{"compound": "amorphous Si3N4, surface groups: 4.3 NH2/nm² + 4.3 NH/nm²", "system": "reaction [C5H7O2]* + Hf(MeCp)2Me(OMe) → Me* + [C5H7O2]Hf(MeCp)2(OMe) (Hf(MeCp)2Me(OMe) = methoxo(methyl)bis(methylcyclopentadienyl)hafnium) at a full inhibitor layer of acetylacetone (enol) (bound by Hacac + NH2* → C5H7O2* + NH3; 3.4 per nm²), less one molecule per cell,, 1.16 nm² supercell, gas pressure 10 Pa", "method": "transition-state theory on ωB97M-V//r2SCAN+rVV10", "remark": "not checked against measurements; a higher saddle may lie on the way; an unconfirmed saddle; its edge-sharing tetrahedra may be unusually reactive; one patch of a glass that a learned potential made; the slab has a lower form; with estimated vibrations", "log₁₀ of the net reaction rate per surface site (s⁻¹) at 150 °C, side reactions ignored": -34.9, "log₁₀ of the net reaction rate per surface site (s⁻¹) at 250 °C, side reactions ignored": -29.2, "log₁₀ of the net reaction rate per surface site (s⁻¹) at 350 °C, side reactions ignored": -25.3}
{"compound": "Ru(0001), with a quarter layer of O in hcp hollows (2×2)", "system": "reaction MoOCl4 → MoCl4* + O*, 1.01 nm² cell, gas at 10 Pa", "method": "transition-state theory on rev-vdW-DF2//r2SCAN+rVV10", "remark": "this method missed its lab check on sticking probabilities; a higher saddle may lie on the way; the product can fall back, so it assumes a further step that takes 1 s; with estimated vibrations", "log₁₀ of the net reaction rate per surface site (s⁻¹) at 150 °C, side reactions ignored": -3.7, "log₁₀ of the net reaction rate per surface site (s⁻¹) at 250 °C, side reactions ignored": -2.9, "log₁₀ of the net reaction rate per surface site (s⁻¹) at 350 °C, side reactions ignored": -2.3, "log₁₀ of the net reaction rate per surface site (s⁻¹) at 450 °C, side reactions ignored": -1.9}
{"compound": "methylated amorphous SiO2 (a model of SiOCH), with 2.8 Si-CH3 and 1.4 OH per nm²", "system": "reaction C-H* + RuO4 → C-(RuO4·H)* at a full inhibitor layer of acetic acid (bound by AcOH + OH* → C2H3O2* + H2O; 0.7 per nm²), 1.45 nm² cell, gas at 10 Pa", "method": "transition-state theory on r2SCAN+rVV10", "remark": "not checked against measurements; one patch of a glass that a learned potential made; the product can fall back, so it assumes a further step that takes 1 s; the slab may have a lower form; with estimated vibrations", "log₁₀ of the net reaction rate per surface site (s⁻¹) at 150 °C, side reactions ignored": -8.2, "log₁₀ of the net reaction rate per surface site (s⁻¹) at 250 °C, side reactions ignored": -6.6, "log₁₀ of the net reaction rate per surface site (s⁻¹) at 350 °C, side reactions ignored": -6.4}
{"compound": "amorphous HfO2 with 6.7 OH per nm²", "system": "reaction [C6H6N]* + Ru(tmm)(CO)3 → [C6H6N]Ru(tmm)(CO)2* + CO (Ru(tmm)(CO)3 = tricarbonyl(trimethylenemethane)ruthenium) at a full inhibitor layer of aniline (bound by aniline + OH* → C6H6N* + H2O; 4.2 per nm²), 1.19 nm² cell, gas at 10 Pa", "method": "transition-state theory on optB88-vdW//r2SCAN+rVV10", "remark": "not checked against measurements; from a constrained structure, not a true saddle; one patch of a glass that a learned potential made; the final products' energy is unknown; with estimated vibrations", "log₁₀ of the net reaction rate per surface site (s⁻¹) at 150 °C, side reactions ignored": -43.5, "log₁₀ of the net reaction rate per surface site (s⁻¹) at 250 °C, side reactions ignored": -35.3, "log₁₀ of the net reaction rate per surface site (s⁻¹) at 350 °C, side reactions ignored": -29.7}
{"compound": "a-Al2O3 with an OH site density of 7.2 sites/nm²", "system": "reaction OH* + MeSO3H → O3SMe* + H2O (MeSO3H = methanesulfonic acid), 1.11 nm² supercell, gas pressure 10 Pa", "method": "transition-state theory on HSE06-D3(BJ)//r2SCAN+rVV10", "remark": "r2SCAN+rVV10 missed its lab check on sticking probabilities; an upper limit; no saddle was found; one patch of a glass that a learned potential made; the slab has a lower form; with estimated vibrations", "log₁₀ of the net reaction rate per surface site (s⁻¹) at 150 °C, side reactions ignored": 4.4, "log₁₀ of the net reaction rate per surface site (s⁻¹) at 250 °C, side reactions ignored": 4.4, "log₁₀ of the net reaction rate per surface site (s⁻¹) at 350 °C, side reactions ignored": 4.3, "log₁₀ of the net reaction rate per surface site (s⁻¹) at 450 °C, side reactions ignored": 4.3}
{"compound": "bare (001) face of TiSi2 in the C54 structure (Strukturbericht notation)", "system": "reaction [C4H7O]* + Ru(tmm)(CO)3 → [C4H7O]Ru(tmm)(CO)2* + CO (Ru(tmm)(CO)3 = tricarbonyl(trimethylenemethane)ruthenium) at a full inhibitor layer of butanal (bound by butanal → C4H7O* + H*; 3.8 per nm²), 1.57 nm² supercell, gas pressure 10 Pa", "method": "transition-state theory on rev-vdW-DF2//r2SCAN+rVV10", "remark": "not checked against measurements; from a constrained structure, not a true saddle; the constraint may raise the top; the slab has a lower form; with estimated vibrations", "log₁₀ of the net reaction rate per surface site (s⁻¹) at 150 °C, side reactions ignored": -24.9, "log₁₀ of the net reaction rate per surface site (s⁻¹) at 250 °C, side reactions ignored": -20.6, "log₁₀ of the net reaction rate per surface site (s⁻¹) at 350 °C, side reactions ignored": -17.6}
{"compound": "pristine Cu(111)", "system": "reaction Ru(EtCp)2 → C14H17Ru* + H* (by C-H scission; Ru(EtCp)2 = bis(ethylcyclopentadienyl)ruthenium) at a full inhibitor layer of methanesulfonic acid (bound by MeSO3H → CH3SO3* + ½ H2; 5.4 per nm²), less one molecule per cell,, 1.48 nm² supercell, gas pressure 10 Pa", "method": "transition-state theory on r2SCAN+rVV10", "remark": "not checked against measurements; assumes that the H is carried off; the inhibitors move aside, over an unknown barrier; the reference layer relaxed to a lower form; with estimated vibrations", "log₁₀ of the net reaction rate per surface site (s⁻¹) at 150 °C, side reactions ignored": -10.2, "log₁₀ of the net reaction rate per surface site (s⁻¹) at 250 °C, side reactions ignored": -8.3, "log₁₀ of the net reaction rate per surface site (s⁻¹) at 350 °C, side reactions ignored": -7.0}
{"compound": "TiN(111) ending in a complete oxygen layer at the would-be nitrogen sites, with every third O atom bonded to H", "system": "reaction O-H* + AlMe3 → O-AlMe2* + CH4 (AlMe3 = trimethylaluminium), 0.93 nm² supercell, gas pressure 10 Pa", "method": "transition-state theory on rev-vdW-DF2//r2SCAN+rVV10", "remark": "this method missed its lab check on sticking probabilities", "log₁₀ of the net reaction rate per surface site (s⁻¹) at 150 °C, side reactions ignored": 4.5, "log₁₀ of the net reaction rate per surface site (s⁻¹) at 250 °C, side reactions ignored": 4.4, "log₁₀ of the net reaction rate per surface site (s⁻¹) at 350 °C, side reactions ignored": 4.4, "log₁₀ of the net reaction rate per surface site (s⁻¹) at 450 °C, side reactions ignored": 4.4}
{"compound": "bare Mo(110)", "system": "reaction [C6H5N]H* + SiH2(NEt2)2 → [C6H5N]SiH2(NEt2)* + HNEt2 (SiH2(NEt2)2 = bis(diethylamino)silane) at a full inhibitor layer of aniline (bound by aniline → C6H6N* + ½ H2; 2.6 per nm²), 1.54 nm² cell, gas at 10 Pa", "method": "transition-state theory on r2SCAN+rVV10", "remark": "not checked against measurements; an unconfirmed saddle; with estimated vibrations", "log₁₀ of the net reaction rate per surface site (s⁻¹) at 150 °C, side reactions ignored": -14.6, "log₁₀ of the net reaction rate per surface site (s⁻¹) at 250 °C, side reactions ignored": -12.5, "log₁₀ of the net reaction rate per surface site (s⁻¹) at 350 °C, side reactions ignored": -11.0}
{"compound": "Si(100)-(2×1), with one Cl on each dimer atom", "system": "reaction Cl* + SiH4 → H* + SiH3Cl, 1.18 nm² cell, gas at 10 Pa", "method": "transition-state theory on rev-vdW-DF2//r2SCAN+rVV10", "remark": "this method missed its lab check on sticking probabilities", "log₁₀ of the net reaction rate per surface site (s⁻¹) at 150 °C, side reactions ignored": -15.3, "log₁₀ of the net reaction rate per surface site (s⁻¹) at 250 °C, side reactions ignored": -12.0, "log₁₀ of the net reaction rate per surface site (s⁻¹) at 350 °C, side reactions ignored": -9.8, "log₁₀ of the net reaction rate per surface site (s⁻¹) at 450 °C, side reactions ignored": -8.1}
{"compound": "pristine W(110)", "system": "reaction HfCp(NMe2)3 → Hf(C5H5)(NMe2)2* + NMe2* (HfCp(NMe2)3 = (cyclopentadienyl)tris(dimethylamido)hafnium) at a full inhibitor layer of benzaldehyde (bound by benzaldehyde → C7H5O* + ½ H2; 2.0 per nm²), 1.48 nm² supercell, gas pressure 10 Pa", "method": "transition-state theory on rev-vdW-DF2//r2SCAN+rVV10", "remark": "not checked against measurements; from a constrained structure, not a true saddle; the final products' energy is unknown; the inhibitors move aside, over an unknown barrier; with estimated vibrations", "log₁₀ of the net reaction rate per surface site (s⁻¹) at 150 °C, side reactions ignored": -36.0, "log₁₀ of the net reaction rate per surface site (s⁻¹) at 250 °C, side reactions ignored": -30.4, "log₁₀ of the net reaction rate per surface site (s⁻¹) at 350 °C, side reactions ignored": -26.7}
{"compound": "hydroxylated m-ZrO2(-111) slab carrying 4.5 bridging OH per nm²", "system": "reaction [C4H8O]H* + MoO2Cl2 → [C4H8O]MoO2Cl* + HCl at a full inhibitor layer of butanal (bound by butanal + H* → C4H9O*; 3.0 per nm²), 1.33 nm² supercell, gas pressure 10 Pa", "method": "transition-state theory on r2SCAN+rVV10", "remark": "not checked against measurements; with estimated vibrations", "log₁₀ of the net reaction rate per surface site (s⁻¹) at 250 °C, side reactions ignored": 4.2, "log₁₀ of the net reaction rate per surface site (s⁻¹) at 400 °C, side reactions ignored": 4.2, "log₁₀ of the net reaction rate per surface site (s⁻¹) at 550 °C, side reactions ignored": 4.1}
{"compound": "amorphous TiO2 with 4.1 OH per nm²", "system": "reaction [C6H6N]* + HfCl4 → Cl* + [C6H6N]HfCl3 at a full inhibitor layer of aniline (bound by aniline + OH* → C6H6N* + H2O; 2.7 per nm²), less one molecule per cell,, 1.46 nm² cell, gas at 10 Pa", "method": "transition-state theory on rev-vdW-DF2//r2SCAN+rVV10", "remark": "not checked against measurements; in the adsorbed product the ligand only bridges to the surface; no saddle was found; one patch of a glass that a learned potential made; the product can fall back, so it assumes a further step that takes 1 s; the products lie above the transition state; with estimated vibrations", "log₁₀ of the net reaction rate per surface site (s⁻¹) at 150 °C, side reactions ignored": -9.6, "log₁₀ of the net reaction rate per surface site (s⁻¹) at 250 °C, side reactions ignored": -4.0, "log₁₀ of the net reaction rate per surface site (s⁻¹) at 350 °C, side reactions ignored": -0.3}